formula; theory; remark; result
β-Ga1.25Al0.75O3/β-Ga2O3 interface on a (010) β-Ga2O3 substrate; a dielectric-dependent hybrid+SOC; this method failed a lab check: barrier for holes; hole barrier from the first layer into the second 0.008 eV
a-Al0.8Y0.2O1.5 on top of Ge; dielectric-dependent PBE0; "a learned potential made the glass; this method failed its lab check"; calculated insulator gap 6.892 eV
CaBr2(100)/hexagonal MoS2(0001) interface; r²SCAN+rVV10 with HSE06 band edges; -; "valence offset (film less substrate) -2.66 eV; conduction offset (film less substrate) 1.77 eV"
NbCr2 on Ge(001); r²SCAN with HSE06 band edges; this method failed its lab check; "electron barrier 0.44 eV; hole barrier 0.22 eV"